Computed values

the reaction SiHF2* → SiHF* + F* on Mo(321) was studied in rev-vdW-DF2 (remark: this method missed its lab check), where its forward barrier E_a,fwd, referenced to the adsorbed reactant equals 0.33 eV. CH3CH2CH2CH2* dissociation to CH3CH2CHCH2* + H* at the (10-15) surface of ruthenium was studied in RPBE//rev-vdW-DF2, where its forward barrier E_a,fwd, referenced to the adsorbed reactant equals 0.09 eV. the reaction Ir(cyclo[CCH2CH2CHCHCH2CH2CH])(Cp)* → Ir(Cp)* + cyclo[CCH2CH2CHCHCH2CH2CH]* on Ir(211) was studied in optB88-vdW//rev-vdW-DF2 (remark: the same calculation in rev-vdW-DF2 missed its lab check; the barrier may be far too high, as the path may not begin at the reactant's lowest pose), where its forward barrier E_a,fwd, referenced to the adsorbed reactant equals 0.94 eV. *SiBrI → *SiI + *Br on t-MoSi2(112) (tetragonal phase, Si-terminated) was studied in rev-vdW-DF2 (remark: this method missed its lab check), where its forward barrier E_a,fwd, referenced to the adsorbed reactant equals 0.16 eV. Within r2SCAN+rVV10//rev-vdW-DF2, the dissociation of adsorbed CH3O into adsorbed CH3 and O on the Al/Ni-terminated NiAl(110) surface (remark: the same calculation in rev-vdW-DF2 missed its lab check) is found to have a forward barrier E_a,fwd, referenced to the adsorbed reactant of 1.56 eV. Within rev-vdW-DF2, Rh(CH2CHCH2)2_ad → Rh(CH2CHCH2)(CH2CHCH)_ad + H_ad on RhSi(011) (MnP-type, Si-terminated, axes b < a < c) (remark: this method missed its lab check) is found to have a forward barrier E_a,fwd, referenced to the adsorbed reactant of 0.75 eV. Within rev-vdW-DF2, the elementary step *BN → *B + *N on the Ni/Si-terminated (111) surface of NiSi (remark: this method missed its lab check; the barrier may be far too high, as the path may not begin at the reactant's lowest pose) is found to have a forward barrier E_a,fwd, referenced to the adsorbed reactant of 1.57 eV. the elementary step CH2NH2* → CHNH2* + H* on β-Mo2N(001) (Mo/N termination) was studied in optB88-vdW//rev-vdW-DF2 (remark: the same calculation in rev-vdW-DF2 missed its lab check; the program warned about an electronic state), where its forward barrier E_a,fwd, referenced to the adsorbed reactant equals 0.79 eV.